Task: estimate the rVV10 result for a nanosheet of ScInTe$_{3}$ (Cmc2$_{1}$, #36) (1 layer).
Answer: ionization potential 5.27 eV

Task: estimate the GGA-PBEsol result for KLiMgO$_{2}$(110) surface (C2/m, #12) (9.5 Å film).
Answer: ionization potential 3.62 eV

Q: What does r2SCAN meta-GGA give for potassium manganese chloride(010) surface (P2$_{1}$/m, #11) (7.8 Å film) (remark: not the ground state)?
A: The ionization potential is 6.05 eV.

Q: What does GGA-PBEsol give for Ba$_{2}$GeO$_{2}$Te$_{2}$(010) surface (P2$_{1}$/m, #11) (6.4 Å film)?
A: The ionization potential is 5.06 eV.

Task: estimate the r2SCAN meta-GGA result for CsRbCd$_{2}$P$_{2}$(11$\bar{2}$0) surface (P$\bar{3}$m1, #164) (8.8 Å film).
Answer: ionization potential 3.54 eV

Task: estimate the HSE06 hybrid DFT result for Sr$_{2}$AgO$_{2}$Br(11$\bar{2}$0) surface (R$\bar{3}$m, #166) (4.0 Å film).
Answer: ionization potential 4.72 eV

Q: What does HISS+SOC give for BiSb$_{3}$Se$_{6}$(100) surface (P2$_{1}$/m, #11) (11.4 Å film)?
A: The ionization potential is 5.66 eV.

Task: estimate the GGA-PBEsol result for LaSO(110) surface (Cmce, #64) (10.7 Å film).
Answer: ionization potential 3.54 eV

Q: What does r2SCAN meta-GGA give for calcium metagermanate(001) surface (C2/c, #15) (8.0 Å film)?
A: The ionization potential is 5.96 eV.

Q: What does r2SCAN+D3(BJ) give for Hg$_{3}$STe$_{2}$(010) surface (Cmc2$_{1}$, #36) (11.5 Å film)?
A: The ionization potential is 5.29 eV.

Q: What does HSE06 hybrid DFT give for a slab model of the (001) surface of CuBiO$_{3}$ (about 13 Å thick (on the ordered crystal's own axes))?
A: The ionization potential is 6.19 eV.

Task: estimate the HISS result for a nanosheet of Bi$_{2}$S$_{2}$Se.
Answer: ionization potential 7.20 eV

Task: estimate the r2SCAN meta-GGA result for Ba$_{2}$CaUO$_{6}$(010) surface (P2$_{1}$/c, #14) (6.1 Å film).
Answer: ionization potential 4.74 eV

Task: estimate the HSE06+D3 result for a nanosheet of Al$_{2}$S$_{2}$Se (C2/m, #12) (1 layer) (remark: doubtful).
Answer: ionization potential 6.40 eV

Q: What does r2SCAN meta-GGA give for NaMg$_{2}$AlS$_{4}$(100) surface (I$\bar{4}$2m, #121) (12.0 Å film)?
A: The ionization potential is 6.28 eV.

Q: What does r2SCAN meta-GGA give for Al$_{2}$BP$_{2}$As(100) surface (I$\bar{4}$m2, #119) (7.3 Å film)?
A: The ionization potential is 5.14 eV.

Q: What does mTASK give for a nanosheet of Sb$_{2}$SeTe$_{2}$?
A: The ionization potential is 5.11 eV.

Q: What does GGA-PBEsol give for monoclinic scandium oxyfluoride(010) surface (P2$_{1}$/c, #14) (7.7 Å film)?
A: The ionization potential is 3.89 eV.

Q: What does DFT-LDA give for Zr$_{2}$NiS$_{4}$(010) surface (Cm, #8) (9.1 Å film)?
A: The ionization potential is 4.75 eV.

Q: What does vdW-DF give for VNbO$_{4}$(100) surface (P$\bar{4}$2$_{1}$m, #113) (9.4 Å film)?
A: The ionization potential is 5.16 eV.

Q: What does WC give for K$_{2}$AgAuTe$_{2}$(11$\bar{2}$0) surface (P$\bar{6}$m2, #187) (7.0 Å film)?
A: The ionization potential is 4.21 eV.

Q: What does HISS give for KNaPH(11$\bar{2}$0) surface (P3m1, #156) (7.4 Å film)?
A: The ionization potential is 3.21 eV.

Q: What does SCAN+rVV10 give for a nanosheet of scandium(III) selenide (P$\bar{3}$m1, #164) (2 layers)?
A: The ionization potential is 6.67 eV.

Task: estimate the r2SCAN meta-GGA result for a nanosheet of HfTiSSe$_{3}$.
Answer: ionization potential 5.74 eV

Q: What does r2SCAN+D3(BJ)-ATM give for Na$_{2}$TiTeO$_{6}$(11$\bar{2}$0) surface (R$\bar{3}$, #148) (10.8 Å film)?
A: The ionization potential is 7.10 eV.

Task: estimate the rVV10 result for a nanosheet of ZrGeSSe$_{3}$ (Cmc2$_{1}$, #36) (1 layer).
Answer: ionization potential 5.35 eV

Task: estimate the DFT-LDA result for Pb$_{6}$Se$_{5}$Te(010) surface (C2/m, #12) (19.6 Å film).
Answer: ionization potential 4.67 eV

Q: What does GGA-PBEsol give for BeZn$_{2}$Te$_{3}$(11$\bar{2}$0) surface (P3m1, #156) (6.3 Å film)?
A: The ionization potential is 5.31 eV.

Q: What does HSE06 hybrid DFT give for Hg$_{2}$Zn$_{3}$SeTe$_{4}$(11$\bar{2}$0) surface (R3m, #160) (6.5 Å film)?
A: The ionization potential is 5.68 eV.

Task: estimate the PBEsol+D3(BJ) result for PbBrI(100) surface (Pnma, #62) (8.7 Å film).
Answer: ionization potential 5.63 eV

Q: What does r2SCAN meta-GGA give for Rb$_{2}$KCoH$_{6}$(110) surface (Fm$\bar{3}$m, #225) (5.9 Å film)?
A: The ionization potential is 2.49 eV.

Task: estimate the r2SCAN+rVV10 result for SiSn(11$\bar{2}$0) surface (P6$_{3}$mc, #186) (8.4 Å film, hydrogen-capped).
Answer: ionization potential 4.92 eV